crystal  space group  system  method  ΔE$_{f}$ [eV]
AlY  #63  neutral Al monovacancy, Al-rich  r2SCAN+rVV10  1.99
Mn2FeReO6  P21/c  neutral O vacancy, O-rich  r2SCAN  3.99
Fe2TeO6  P42/mnm  neutral O vacancy, O-rich  r2SCAN  2.50
O$_{5}$SiV$_{2}$  #70  neutral vanadium monovacancy, V-rich  r2SCAN  4.64
BaBiPd  #62  neutral Bi monovacancy, Bi-rich  r2SCAN  1.45
NdTe$_{2}$Tl  #166  neutral Tl monovacancy, Tl-rich  r2SCAN+rVV10  0.79
AuLa$_{4}$Te$_{3}$  #65  neutral La monovacancy, La-rich  r2SCAN+rVV10  2.55
Ca$_{3}$Pd$_{2}$  #148  neutral Ca monovacancy, Ca-rich  r2SCAN  1.51